Calculated properties

VPt3SSe7 (Pm), neutral Se vacancy (site 6 of 7), 24-atom cell
functional: rVV10
density of states within about 0.4 eV of the Fermi level: 0.330 states/eV per atom
spin polarisation near the Fermi level: 29.90 %
net spin moment of the cell: 2.125 μB
largest spin moment on one atom: 1.100 μB

Co8NbTa2Ti (Pmm2, #25)
functional: r2SCAN+rVV10
density of states within about 0.4 eV of the Fermi level: 1.073 states/eV per atom
spin polarisation near the Fermi level: 1.13 %
largest spin moment on one atom: 1.561 μB

MgAu6In (P-6m2), neutral Au vacancy (site 2 of 2), 24-atom cell
functional: HSE
remark: doubtful
density of states within about 0.4 eV of the Fermi level: 0.282 states/eV per atom

PdCr2Te4 (I41/amd), Ni substituting for Cr, 1 in 8
functional: HSE
density of states within about 0.4 eV of the Fermi level: 0.340 states/eV per atom
spin polarisation near the Fermi level: -13.05 %
net spin moment of the cell: 19.99 μB
largest spin moment on one atom: 3.347 μB

Cu3TiO4 (Cm, #8), substitutional Zn impurity at the Cu site (3-fold site), 1 out of 9
functional: r²SCAN
remark: doubtful: the average over energy may be far from the value at the Fermi level itself, and can even change the other way
density of states within about 0.4 eV of the Fermi level: 0.336 states/eV per atom

In3AgLa2 (P3m1, #156)
functional: rev-vdW-DF2
density of states within about 0.4 eV of the Fermi level: 0.433 states/eV per atom

Zr5Te6 (P-3m1, #164), substitutional Na impurity at the Zr site (site 1 of 4), 1 out of 15
functional: MS1
density of states within about 0.4 eV of the Fermi level: 0.638 states/eV per atom

Au2Ca2Ba (Cmc2_1, #36), substitutional La impurity at the Ba site, 1 out of 6
functional: HSE
density of states within about 0.4 eV of the Fermi level: 0.570 states/eV per atom

PdPt6La2B (R-3m, #166)
functional: r2SCAN+SOC
density of states within about 0.4 eV of the Fermi level: 0.524 states/eV per atom

Nb2PtAl3 (R-3m)
functional: vdW-DF3-opt2
density of states within about 0.4 eV of the Fermi level: 0.520 states/eV per atom

Pt2WTiSi4 (P4/mmm, #123), neutral W vacancy, 32-atom host supercell
functional: HSE
density of states within about 0.4 eV of the Fermi level: 0.371 states/eV per atom

Zr8C2SO (C2/m, #12)
functional: r²SCAN
density of states within about 0.4 eV of the Fermi level: 0.690 states/eV per atom
energy of mixing from Zr4CO and Zr4CS in the P2/m structure: 32.22 meV/atom

La6Sb3As2Te (C2/m, #12), neutral As vacancy, 36-atom host supercell
functional: HSE
density of states within about 0.4 eV of the Fermi level: 0.294 states/eV per atom

In4AuTi5 (P4/mmm, #123), neutral H in an interstitial position, 40-atom host supercell
functional: GGA-PBEsol
density of states within about 0.4 eV of the Fermi level: 0.873 states/eV per atom

Al2NiO4 (I4_1/amd, #141)
functional: rev-vdW-DF2
density of states within about 0.4 eV of the Fermi level: 0.433 states/eV per atom
spin polarisation near the Fermi level: -99.92 %
largest spin moment on one atom: 1.558 μB

Sc3Cu3SiGe2 (P31m), Pt substituting for Cu, 1 in 9
functional: r²SCAN
density of states within about 0.4 eV of the Fermi level: 0.272 states/eV per atom

SnLa6P2Se3 (P-1, #2), neutral native Se interstitial, 36-atom host supercell
functional: GGA-PBEsol
remark: doubtful: this method may have relaxed the cell to another structure than the given one
density of states within about 0.4 eV of the Fermi level: 0.415 states/eV per atom

AgAu3Pt5Pd2 (Cm, #8)
functional: DFT-LDA
density of states within about 0.4 eV of the Fermi level: 1.139 states/eV per atom

Sn6InCu3Au2 (R-3, #148), neutral antisite Au on the Cu sublattice (next to 1 Au, 1 In and 6 Sn), 24-atom host supercell
functional: HSE
density of states within about 0.4 eV of the Fermi level: 0.327 states/eV per atom

Ni7Pd (P4/mmm, #123), substitutional Pt impurity at the Ni site (site 3 of 4), 3.57% Pt substitution
functional: r²SCAN
density of states within about 0.4 eV of the Fermi level: 1.167 states/eV per atom
spin polarisation near the Fermi level: -74.35 %
net spin moment of the cell: 21.41 μB
largest spin moment on one atom: 0.815 μB

Hf2GeAs3 (P-4m2, #115), neutral antisite Ge on the As sublattice (8-fold site), 24-atom host supercell
functional: OFR2
density of states within about 0.4 eV of the Fermi level: 0.309 states/eV per atom

Al12W2NbTi (Pmmm, #47)
functional: r²SCAN
density of states within about 0.4 eV of the Fermi level: 0.323 states/eV per atom

NiPdGe (P4/nmm, #129)
functional: HSEsol
density of states within about 0.4 eV of the Fermi level: 0.134 states/eV per atom

Mn7Fe (Fm-3m), neutral Fe vacancy, 32-atom cell
functional: GGA-PBEsol
density of states within about 0.4 eV of the Fermi level: 1.459 states/eV per atom
largest spin moment on one atom: 1.112 μB